r2SCAN+rVV10 run on ordered Cs0.5K0.5Li2Sb (Pmm2) finished: electron DOS mass mde = 0.31 m_0, effective density of states for electrons at T = 300 K = 4.3e+18 per cm³, gap to the next-higher conduction band = 0.69 eV, hole effective mass mp* = 0.48 m_0, m*_DOS,h = 1.1 m_0, NV (300 K) = 2.8e+19 per cm³
DFT-r2SCAN run on ErBe13 (Fm-3c) finished: imaginary part of the dielectric constant due to interband transitions at 3 eV = 14, imaginary part of the dielectric constant due to interband transitions at 5 eV = 12
DFT-r2SCAN run on Ba2Al7Ge (P-4m2) finished: heat of formation = -0.3 eV atom⁻¹
DFT-r2SCAN run on EuNi12B6 (R-3m) finished: ⟨q_Bader⟩(Eu) = 1.47 e, ⟨q_Bader⟩(Ni) = 0.02 e, ⟨q_Bader⟩(B) = -0.28 e
DFT-r2SCAN run on Mg2Co3Ga (P6_3/mmc) finished: saturation magnetisation μ_0M_s = 0.59 T, spin polarisation at the Fermi level = -16 %
r2SCAN+rVV10 run on Sr6PtSb2 (P-62m) finished: magnetic moment per atom = 0.1 μB per atom
DFT-r2SCAN run on SrMg4In (Pmma) finished: bare intraband plasma frequency ħω_p = 3.57 eV, minimum unscreened plasma energy over polarizations = 2.81 eV, lowest plasmon energy ħω_pl = 10.20 eV, localized surface plasmon resonance quality factor −ε1/ε2 at 633 nm = 0.61, opaque-surface solar absorptance α_sol = 31 %, daylight transmittance of a 10 nm film = 16 %
GW (G0W0 from r2SCAN) run on ordered ZnTe0.5Se0.5 (I-42d) finished: calculated Eg = 2.6 eV; vs experiment: ZnTe0.5Se0.5 (alloy, F-43m): band gap 2.12 eV
DFT-r2SCAN run on VAu7 (Fm-3m) finished: distance between nearest gold atoms = 2.91 Å, V–Au nearest-neighbor distance = 2.91 Å
DFT-r2SCAN run on MgNi3Zn4 (P4/mmm) finished: reflectance at 450 nm = 46 %, reflectance at 550 nm = 44 %, reflectance at 633 nm = 52 %, reflectance at 650 nm = 54 %
DFT-r2SCAN run on La2MgRhO6 (P21/c) finished: Curie point = 35 K, mean-field ordering temperature = 45 K, Curie-Weiss temperature θCW = 45 K, energy span of the magnon dispersion = 36 meV, spin-wave stiffness constant D = 110 meV Å², exchange stiffness A = 0.36 pJ/m
r2SCAN+rVV10 run on Ag2CuSbTe4 (I-42m) finished: density of states at the Fermi energy = 0.32 per eV per atom